| formula | system | functional | remark | result |
|---|---|---|---|---|
| Ir_2 on monolayer h-BN | putative global minimum, unreacted with the surface | rev-vdW-DF2 | the same calculation in r2SCAN+rVV10 missed its lab check | binding energy per atom against isolated adatoms (positive if bound) 1.65 eV; energy to detach one atom as an isolated adatom 3.29 eV |
| Ti_2 on single-layer MoSe₂ | putative global minimum, unreacted with the surface | HSE06+D3(BJ)//r²SCAN+rVV10 | the same calculation in r2SCAN+rVV10 missed its lab check | binding energy per atom against isolated adatoms (positive if bound) 0.35 eV; energy to detach one atom as an isolated adatom 0.69 eV; binding energy per atom against free atoms (positive if bound) 2.37 eV |
| a 2-atom Zn cluster on bare rutile TiO2(110) | lowest form found, unreacted with the surface | r²SCAN+rVV10 | this method missed its lab check; depends on the slab's thickness | binding energy per atom against isolated adatoms (positive if bound) 0.51 eV; energy to detach one atom as an isolated adatom 1.02 eV; energy per atom relative to the bulk metal 0.78 eV; binding energy per atom against free atoms (positive if bound) 0.90 eV |
| supported Mo_6 cluster on bare β-phase Si₃N₄(0001) | putative global minimum, unreacted with the surface | rev-vdW-DF2 | the same calculation in r2SCAN+rVV10 missed its lab check; an atom lies within the surface; the intact adatom is only metastable; a cluster reacted with the surface in this method; the surface is metastable, as it has a lower form; the flat form isn't level | binding energy per atom against isolated adatoms (positive if bound) -0.03 eV; energy to detach one atom as an isolated adatom -0.04 eV |